First-principles data

cubic ZnMgRb2F6 (space group Fm-3m, cubic) / PBEsol / mean electron mass: 0.49 electron masses
Rb4SSe (space group R-3m), on the lattice of Cs4SSe / RS-DDH / calculated smallest direct gap: 3.500 eV
trigonal BaLi2O2 (space group P-3m1, trigonal) / B3PW91 / calculated band gap: 5.0 eV
tetragonal In2CuAgTe4 (space group I-4, tetragonal), under an applied pressure of 1 GPa / r2SCAN (remark: without LO-TO splitting) / top optical phonon: 176 cm⁻¹
Sb4SSeTe4 (space group Cm) / LDA (remark: doubtful: it includes the strain energy of another functional's geometry) / energy of formation: -0.1 eV per atom
rhombohedral ScAsO3 (space group R3m, rhombohedral) / HSE06 / energy of formation: -2.5 eV per atom
MgBePb2As4 (space group I-4) / HISS / calculated band gap: 0.7 eV
rhombohedral HfGa2MgO6 (space group R3, rhombohedral), uniaxial strain ε = -1.2% along [11-20] / r2SCANh+SOC / calculated smallest direct gap: 5.312 eV